Calculated properties

r2SCAN gives a Ga atom (neighbours O at 1.82, 1.84 and 1.85 Å; H at 1.64 Å; nearest metal Zn at 2.89 Å; 1.64 Å from the defect) at an O vacancy holding one H (charge +1; as H on metal; the missing O was bonded to 1 Ga and 3 Zn; nearest metals Ga at 1.7 Å, Zn at 2.0 Å, Zn at 2.3 Å, Zn at 2.4 Å and Zn at 3.4 Å) in gallium zinc oxide (amorphous, 1 Ga per 5 Zn) (remark: not checked against measurements; a learned potential made the glass; without the cell's charged background, about 0.2 eV higher per unit of positive charge; with the core hole its sign may differ) a Ga 1s XPS binding energy shift (initial-state approximation) referenced to the mean of all Ga sites in the defect-free film of 0.35 eV and an initial-state ΔBE(Ga 1s) vs. the same atom without the defect of 0.91 eV.
r2SCAN gives a Ga atom (bonded to 4 O; 3.29 Å from the defect) at an O vacancy holding one H (charge +1; as H on metal; the missing O was bonded to 3 Ga; nearest metals Ga at 1.9 Å, Ga at 2.2 Å, Ga at 2.2 Å, Ga at 3.2 Å and Ga at 3.4 Å) in amorphous Ga2O3 (remark: not checked against measurements; a learned potential made the glass; without the cell's charged background, about 0.2 eV higher per unit of positive charge; with the core hole its sign may differ) a Ga 1s XPS binding energy shift (initial-state approximation) referenced to the mean of all Ga sites in the defect-free film of 0.32 eV and an initial-state ΔBE(Ga 1s) vs. the same atom without the defect of -0.11 eV.
r2SCAN gives a Ga atom (bonded to 4 O; to 5 O without the defect; 2.38 Å from the defect) at an O vacancy holding one H (charge -1; as H on metal; the missing O was bonded to 2 Ga and 2 Zn; nearest metals Ga at 1.8 Å, Zn at 2.2 Å, Ga at 2.4 Å, Zn at 3.3 Å and Ga at 3.6 Å) in amorphous phase of In-Ga-Zn-O with 1:3:2 cation stoichiometry (remark: not checked against measurements; a learned potential made the glass; metals trap two of the electrons, and in HSE06 such forms are almost never as stable as charge +1; without the cell's charged background, about 0.2 eV higher per unit of positive charge; with the core hole its sign may differ) a Ga 1s XPS binding energy shift (initial-state approximation) referenced to the mean of all Ga sites in the defect-free film of 0.09 eV and an initial-state ΔBE(Ga 1s) vs. the same atom without the defect of 0.07 eV.
r2SCAN gives a Ga atom (bonded to 4 O; 3.24 Å from the defect) at interstitial H (charge +1; as a hydroxyl; nearest metals Ga at 2.4 Å, Ga at 2.4 Å, Ga at 2.7 Å, In at 3.1 Å and Ga at 3.1 Å) in amorphous phase of In-Ga-Zn-O with 1:4:1 cation stoichiometry (remark: not checked against measurements; a learned potential made the glass; without the cell's charged background, about 0.2 eV higher per unit of positive charge; with the core hole its sign may differ) a Ga 1s XPS binding energy shift (initial-state approximation) referenced to the mean of all Ga sites in the defect-free film of -0.10 eV and an initial-state ΔBE(Ga 1s) vs. the same atom without the defect of 0.04 eV.
r2SCAN gives a Ga atom (bonded to 4 O; 3.94 Å from the defect) at an O vacancy (charge 0; the missing O was bonded to 1 Ga and 3 Zn; nearest metals Zn at 1.4 Å, Zn at 1.8 Å, Zn at 2.1 Å, Ga at 2.2 Å and Ga at 3.5 Å) in amorphous Ga-Zn oxide (Ga:Zn = 1:1) (remark: not checked against measurements; a learned potential made the glass; with the core hole its sign may differ) a Ga 1s XPS binding energy shift (initial-state approximation) referenced to the mean of all Ga sites in the defect-free film of -0.41 eV and an initial-state ΔBE(Ga 1s) vs. the same atom without the defect of 0.00 eV.
r2SCAN predicts that a Ga atom (bonded to 4 O; 3.39 Å from the defect) at interstitial H (charge -1; as a hydroxyl; nearest metals Zn at 2.3 Å, Ga at 2.5 Å, Ga at 3.1 Å, Zn at 3.4 Å and Ga at 3.4 Å) in gallium zinc oxide (amorphous, 2 Ga per 1 Zn) (remark: not checked against measurements; a learned potential made the glass; metals trap two of the electrons; without the cell's charged background, about 0.2 eV higher per unit of positive charge; with the core hole its sign may differ) has a Ga 1s XPS binding energy shift (initial-state approximation) referenced to the mean of all Ga sites in the defect-free film of -0.09 eV and an initial-state ΔBE(Ga 1s) vs. the same atom without the defect of -0.02 eV.
r2SCAN gives a Ga atom (neighbours O at 1.88, 1.92, 1.93 and 1.94 Å; H at 1.69 Å; nearest metal Ga at 2.80 Å; 1.69 Å from the defect) at an O vacancy holding one H (charge +1; as H on metal; the missing O was bonded to 4 Ga; nearest metals Ga at 1.9 Å, Ga at 2.1 Å, Ga at 2.5 Å, Ga at 2.7 Å and Ga at 3.0 Å) in indium gallium oxide (amorphous, 1 In per 5 Ga) (remark: not checked against measurements; a learned potential made the glass; the structure isn't a minimum in HSE06; includes a lasting rearrangement of the glass; without the cell's charged background, about 0.2 eV higher per unit of positive charge; with the core hole its sign may differ) a Ga 1s XPS binding energy shift (initial-state approximation) referenced to the mean of all Ga sites in the defect-free film of 0.04 eV and an initial-state ΔBE(Ga 1s) vs. the same atom without the defect of 0.13 eV.
r2SCAN predicts that a Ga atom (bonded to 5 O; 2.43 Å from the defect) at interstitial H (charge -1; as a hydroxyl; nearest metals Ga at 2.4 Å, In at 2.5 Å, In at 2.6 Å, Ga at 2.9 Å and In at 3.1 Å) in amorphous phase of In-Ga-Zn-O with 3:1:1 cation stoichiometry (remark: not checked against measurements; a learned potential made the glass; it may ionize in a larger cell; metals trap two of the electrons, and in HSE06 such forms are almost never as stable as charge +1; includes a lasting rearrangement of the glass; without the cell's charged background, about 0.2 eV higher per unit of positive charge; with the core hole its sign may differ) has a Ga 1s XPS binding energy shift (initial-state approximation) referenced to the mean of all Ga sites in the defect-free film of 0.48 eV and an initial-state ΔBE(Ga 1s) vs. the same atom without the defect of 0.38 eV.
r2SCAN predicts that a Ga atom (bonded to 5 O; to 4 O without the defect; 3.93 Å from the defect) at an O vacancy holding two H (charge 0; as two H on metals; the missing O was bonded to 3 In and 1 Ga; nearest metals In at 2.1 Å, Ga at 2.2 Å, In at 2.4 Å, In at 2.4 Å and Ga at 3.7 Å) in amorphous phase of In-Ga-Zn-O with 3:2:1 cation stoichiometry (remark: not checked against measurements; a learned potential made the glass; with the core hole its sign may differ) has a Ga 1s XPS binding energy shift (initial-state approximation) referenced to the mean of all Ga sites in the defect-free film of -0.40 eV and an initial-state ΔBE(Ga 1s) vs. the same atom without the defect of -0.22 eV.
r2SCAN gives a Ga atom (bonded to 5 O; 3.07 Å from the defect) at interstitial H (charge +1; as a hydroxyl; nearest metals Zn at 2.6 Å, Ga at 2.8 Å, In at 2.8 Å, In at 2.8 Å and Ga at 2.9 Å) in amorphous phase of In-Ga-Zn-O with 2:1:3 cation stoichiometry (remark: not checked against measurements; a learned potential made the glass; includes a lasting rearrangement of the glass; without the cell's charged background, about 0.2 eV higher per unit of positive charge; with the core hole its sign may differ) a Ga 1s XPS binding energy shift (initial-state approximation) referenced to the mean of all Ga sites in the defect-free film of -0.19 eV and an initial-state ΔBE(Ga 1s) vs. the same atom without the defect of -0.08 eV.
r2SCAN gives a Ga atom (bonded to 4 O; 3.19 Å from the defect) at an O vacancy holding one H (charge -1; as H on metal; the missing O was bonded to 2 Ga and 1 Zn; nearest metals Ga at 1.5 Å, Ga at 1.5 Å, Zn at 2.0 Å, Zn at 3.8 Å and In at 3.8 Å) in amorphous InGaZnO4 (remark: not checked against measurements; a learned potential made the glass; metals trap two of the electrons, and in HSE06 such forms are almost never as stable as charge +1; without the cell's charged background, about 0.2 eV higher per unit of positive charge; with the core hole its sign may differ) a Ga 1s XPS binding energy shift (initial-state approximation) referenced to the mean of all Ga sites in the defect-free film of -0.08 eV and an initial-state ΔBE(Ga 1s) vs. the same atom without the defect of 0.03 eV.
r2SCAN gives a Ga atom (neighbours O at 1.82, 1.82 and 1.89 Å; H at 1.58 Å; nearest metal Ga at 3.12 Å; 1.58 Å from the defect) at an O vacancy holding two H (charge +2; as one H on metal and a hydroxyl; the missing O was bonded to 3 Ga; nearest metals Ga at 1.8 Å, Ga at 2.0 Å, Ga at 2.2 Å, Ga at 3.1 Å and Zn at 3.6 Å) in gallium zinc oxide (amorphous, 5 Ga per 1 Zn) (remark: not checked against measurements; a learned potential made the glass; without the cell's charged background, about 0.2 eV higher per unit of positive charge; with the core hole its sign may differ) a Ga 1s XPS binding energy shift (initial-state approximation) referenced to the mean of all Ga sites in the defect-free film of 0.36 eV and an initial-state ΔBE(Ga 1s) vs. the same atom without the defect of 0.80 eV.